First-principles data

Task: estimate the HSE06 result for Al2S3 (space group P-3m1, no. 164).
Answer: calculated band gap 1.96 eV
Measurements on Al2S3 (P61) find a band gap of 4.1 eV.

Task: estimate the r2SCAN+rVV10 result for Cu2SnTe3 (space group Imm2).
Answer: energy of the cheapest swap of two unlike atoms 0.96 eV